DFT (r2SCAN) run on CaFe2Al10 (space group Cmcm, no. 63) finished: E_f = -0.2 eV atom⁻¹